Calculated properties

At the DFT-LDA level, NaCl-type AsSn shows a calculated band gap of 0.00 eV.

At the HSE level, an Al<sub>3</sub>As<sub>5</sub>In<sub>2</sub>(010) slab [Cm] (4.1 Å thick film) shows a calculated band gap of 2.45 eV.

At the GGA-PBEsol level, an AuInScZn(110) slab [F-43m] (9.4 Å thick film) shows a calculated band gap of 0.00 eV.

At the HSE level, the (10-10) surface of W2Co3Ni3 [R32] (5.8 Å film) shows a calculated band gap of 0.00 eV.

At the r²SCAN level, a (10-10)-oriented film of Ga<sub>4</sub>MgSr (around 12 Å in thickness, indices relative to the ordered structure's axes, outermost Ga exchanged for In) shows a calculated band gap of 0.00 eV.

According to GGA-PBEsol, Ag<sub>2</sub>Ca<sub>3</sub>Zn [Cmmm] has a calculated band gap of 0.00 eV.

According to r²SCAN, the (110) surface of Heusler MnRu2Ga [Fm-3m] (6.3 Å film) (remark: not the ground state) has a calculated band gap of 0.00 eV.

According to HISS, the (100) surface of SrZnSb2 [I4/mmm] (8.7 Å film) has a calculated band gap of 0.33 eV.

According to MS-PBEl, a (001)-oriented film of MgNiSc (around 8 Å in thickness, indices relative to the ordered structure's axes, outermost Mg exchanged for Cd) has a calculated band gap of 0.00 eV.

According to r²SCAN, ZrIrAs [P-62m] has a calculated band gap of 0.00 eV.

At the r²SCAN level, a MgPtSc(001) slab [Pnma] (12.4 Å thick film) shows a calculated band gap of 0.00 eV.

At the r2SCAN0 level, Cs2Mg2Zn6As5P [Fmm2] shows a calculated band gap of 1.85 eV.

At the HISS level, HfNb<sub>5</sub>Ta<sub>4</sub> [P4/mmm] shows a calculated band gap of 0.00 eV.

According to HSE, MoNb [P4/nmm] has a calculated band gap of 0.00 eV.

According to GGA-PBEsol, a CCl<sub>2</sub>Eu<sub>2</sub>N<sub>2</sub>(100) slab [C2/m] (9.4 Å thick film) has a calculated band gap of 0.25 eV.

At the BEEF-vdW level, an AgCu<sub>2</sub>Pt(11-20) slab [R-3m] (4.1 Å thick film) shows a calculated band gap of 0.00 eV.

At the HSE level, an AuBa<sub>2</sub>Cu(110) slab [Fm-3m] (5.5 Å thick film) shows a calculated band gap of 0.00 eV.

According to HISS, CaGaRh<sub>2</sub>Si [P4/nmm] has a calculated band gap of 0.00 eV.

At the HSE level, a CsO(110) slab [Cmce] (15.9 Å thick film) shows a calculated band gap of 1.97 eV.

At the GGA-PBEsol level, an AuNiTi<sub>2</sub>(110) slab [P4mm] (4.5 Å thick film) shows a calculated band gap of 0.00 eV.

According to HSE, BeMgGe2N4 [Ama2] has a calculated band gap of 3.16 eV.

At the r²SCAN level, a Ni<sub>7</sub>Ta<sub>6</sub>(10-11) slab [R-3m] (12.3 Å thick film) shows a calculated band gap of 0.00 eV.

According to HISS, a Cu<sub>3</sub>Ni<sub>4</sub>Zn(100) slab [I4/mmm] (4.0 Å thick film) has a calculated band gap of 0.00 eV.

According to HISS+SOC, a BaF<sub>6</sub>Ti(11-20) slab [R-3m] (7.4 Å thick film) has a calculated band gap of 8.15 eV.